| crystal | space group | theory | result |
|---|---|---|---|
| cubic In12RhSc4 | Im-3m, no. 229 | DFT-r2SCAN | Sc 3d orbital occupancy per atom 1.9; occupied Sc 3d band center relative to the Fermi level -1.63 eV; Rh 4d orbital occupancy per atom 8.5; occupied Rh 4d band center relative to the Fermi level -2.60 eV; In 5s orbital occupancy per atom 1.1; occupied In 5s band center relative to the Fermi level -5.74 eV |
| monoclinic Bi2AuPtBa | P2_1/m, no. 11 | r2SCAN+rVV10 | Bi 6s orbital occupancy per atom 1.8; occupied Bi 6s band center relative to the Fermi level -11.12 eV; Bi 6p orbital occupancy per atom 3.7; occupied Bi 6p band center relative to the Fermi level -3.16 eV |